(11$\bar{2}$0)-oriented Cr$_2$WMoN$_4$ surface (P$\bar{6}$m2), slab thickness = 5.6 Å by PBEsol (remark: doubtful) → density of states within about 0.2 eV of the Fermi level 0.636 states/eV per atom, spin polarisation near the Fermi level -0.57 %, largest spin moment on one atom 1.589 μB
Co$_2$Cu$_2$Al (R$\bar{3}$m) by HSE06 → density of states within about 0.2 eV of the Fermi level 0.377 states/eV per atom
(100)-oriented Ag$_2$In$_2$Sn surface (P4/mbm), slab thickness = 4.1 Å by HSE06 (remark: doubtful) → density of states within about 0.2 eV of the Fermi level 0.312 states/eV per atom
(100)-oriented Y$_5$CS$_5$ surface (C2/m), slab thickness = 5.7 Å by PBEsol → density of states within about 0.2 eV of the Fermi level 0.362 states/eV per atom
(100)-oriented CoCu$_3$Al$_5$ surface (I$\bar{4}$m2), slab thickness = 6.0 Å by HSE06 → density of states within about 0.2 eV of the Fermi level 0.241 states/eV per atom, spin polarisation near the Fermi level 7.10 %, largest spin moment on one atom 1.492 μB
(010)-oriented Sr$_2$ZnAl$_3$ surface (Cm), slab thickness = 9.4 Å by PBEsol → density of states within about 0.2 eV of the Fermi level 0.724 states/eV per atom
TiRu$_3$Al$_2$ (P4/mmm) by LDA → density of states within about 0.2 eV of the Fermi level 0.666 states/eV per atom
(0001)-oriented Mg$_2$Sc$_2$Ag$_3$ surface (R$\bar{3}$m), slab thickness = 21.3 Å by HSE06 → density of states within about 0.2 eV of the Fermi level 0.523 states/eV per atom
(010)-oriented Au$_3$GaSn surface (P2$_1$/m), slab thickness = 6.3 Å by r²SCAN (remark: doubtful) → density of states within about 0.2 eV of the Fermi level 0.352 states/eV per atom
AgBrCl (P2$_1$/m), 2D form, 1 ML by HSE12s+SOC → density of states within about 0.2 eV of the Fermi level 0.923 states/eV per atom
FeCo3Ga2 (P4/mmm), (101) surface, 10.8 Å film by HSE06 → density of states within about 0.2 eV of the Fermi level 0.270 states/eV per atom, spin polarisation near the Fermi level 5.34 %, largest spin moment on one atom 3.400 μB
LaNiCuGa (R3m) by r²SCAN → density of states within about 0.2 eV of the Fermi level 0.677 states/eV per atom, mean Fermi velocity 3.962 10⁵ m/s
ZrTiAs2 (P-3m1), (11-20) surface, 9.2 Å film by SG4 → density of states within about 0.2 eV of the Fermi level 0.663 states/eV per atom
HfTaMn2 (P4/mmm), (110) surface, 8.7 Å film by BEEF-vdW → density of states within about 0.2 eV of the Fermi level 0.940 states/eV per atom, spin polarisation near the Fermi level -42.71 %, largest spin moment on one atom 1.891 μB
Mg2RhNiSb2 (Ibam), (010) surface, 18.6 Å film by HSE06 → density of states within about 0.2 eV of the Fermi level 0.384 states/eV per atom
(101)-oriented NiAu$_4$ surface (I4/m), slab thickness = 10.0 Å by AM05 → density of states within about 0.2 eV of the Fermi level 0.627 states/eV per atom
CaHg, (110) surface slab, ~10 Å thick, outermost Hg replaced by Mg by PBEsol → density of states within about 0.2 eV of the Fermi level 0.811 states/eV per atom
CoNi4 (I4/m) by PBEsol → density of states within about 0.2 eV of the Fermi level 1.313 states/eV per atom, spin polarisation near the Fermi level -73.82 %, shear modulus (Hill average) 116.5 GPa, Young's modulus (Hill average) 299.6 GPa, elastic constant C11 361.5 GPa, elastic constant C12 153.7 GPa
(001)-oriented Hf$_3$Zr$_2$Ti$_2$N$_7$ surface (C2/m), slab thickness = 13.9 Å by r2SCAN+SOC → density of states within about 0.2 eV of the Fermi level 0.412 states/eV per atom
TiAl2 (Pmmn), (010) surface, 3.7 Å film by r²SCAN → density of states within about 0.2 eV of the Fermi level 1.238 states/eV per atom
RuFeSi (Cmcm) by LDA → density of states within about 0.2 eV of the Fermi level 1.012 states/eV per atom, spin polarisation near the Fermi level -11.19 %, largest spin moment on one atom 1.486 μB
(101)-oriented Nb$_5$Ir$_4$Rh surface (P4/mmm), slab thickness = 5.6 Å by HSE06 → density of states within about 0.2 eV of the Fermi level 0.606 states/eV per atom
W$_2$IrRh, (110) surface slab, ~8 Å thick, outermost Rh replaced by Cu by HSE06 → density of states within about 0.2 eV of the Fermi level 0.557 states/eV per atom
(100)-oriented Ca$_2$MgRh$_2$ surface (P4/mbm), slab thickness = 13.9 Å by PBEsol → density of states within about 0.2 eV of the Fermi level 0.424 states/eV per atom
(100)-oriented In$_4$SnTe$_5$ surface (I4/mmm), slab thickness = 6.6 Å by r²SCAN → density of states within about 0.2 eV of the Fermi level 0.378 states/eV per atom
TaMoN2 (P-6m2), (11-20) surface, 5.7 Å film by BEEF-vdW → density of states within about 0.2 eV of the Fermi level 0.472 states/eV per atom
(001)-oriented Ir$_2$RhAl$_8$ surface (Immm), slab thickness = 11.4 Å by HSE12s → density of states within about 0.2 eV of the Fermi level 0.257 states/eV per atom
Mg$_3$PtPd (Cmcm) by OFR2 → density of states within about 0.2 eV of the Fermi level 0.364 states/eV per atom
SrCa$_2$Ga$_2$ (P4/mbm) by v2-sregTM (remark: doubtful) → density of states within about 0.2 eV of the Fermi level 0.623 states/eV per atom
(101)-oriented V$_2$RhPd$_2$ surface (I4/mmm), slab thickness = 8.0 Å by PBEsol → density of states within about 0.2 eV of the Fermi level 0.944 states/eV per atom, spin polarisation near the Fermi level 3.77 %, largest spin moment on one atom 0.820 μB
(11$\bar{2}$0)-oriented Hf$_4$ZnAlN$_2$ surface (P$\bar{6}$m2), slab thickness = 4.8 Å by PBEsol → density of states within about 0.2 eV of the Fermi level 0.666 states/eV per atom
(11$\bar{2}$0)-oriented Mo$_2$CrRuN$_4$ surface (P3m1), slab thickness = 4.2 Å by PBEsol → density of states within about 0.2 eV of the Fermi level 0.662 states/eV per atom